Calculated properties

Crystal  Space group  Case  Method  Density of states within about 0.4 eV of the Fermi level [states/eV per atom]  Energy relative to the unstrained cell [meV/atom]  Mean in-plane stress, positive in tension [GPa]
Co2PtNiAlSi  No. 24  -1% isotropic strain within the (100) plane  DFT (r2SCAN)  0.822  2.329  -2.830